compound  system  method  remark  result
amorphous HfO2 with 6.7 OH per nm²  reaction O-[C3H9Si]* + Ru(EtCp)2 → O-Ru(EtCp)* + [C3H9Si]EtCp (Ru(EtCp)2 = bis(ethylcyclopentadienyl)ruthenium) at a full inhibitor layer of (dimethylamino)trimethylsilane (bound by SiMe3(NMe2) + H* → SiC3H9* + C2H7N; 2.5 per nm²), less one molecule per cell,, 1.19 nm² cell  r2SCAN+rVV10  an unconfirmed saddle; one patch of a glass that a learned potential made  transition-state Bader charge of the reacting O atom -1.21 e; transition-state Bader charge of the reacting Si atom 2.61 e; transition-state Bader charge of the reacting Ru atom 0.85 e; transition-state Bader charge of the reacting C atom -0.44 e
a-SiO2 (4.1 OH/nm²)  reaction O-H* + InMe3 → O-InMe2* + CH4 (first ligand exchange), 1.45 nm² cell  r2SCAN+rVV10  one patch of a glass that a learned potential made; charges from the smooth valence density  transition-state Bader charge of the reacting oxygen atom -1.48 e; transition-state Bader charge of the reacting hydrogen atom 0.51 e; transition-state Bader charge of the reacting indium atom 1.30 e; transition-state Bader charge of the reacting carbon atom -0.49 e